Computed values

1. iron antimonide (FeSb2), (010) film, roughly 13 Å in thickness, outermost Sb sites occupied by As: GGA-PBE D(E) averaged from about 0.2 eV below to about 0.2 eV above EF 0.632 states/eV per atom, spin polarization near EF -34.39 %, max. atomic spin moment ms 1.434 μB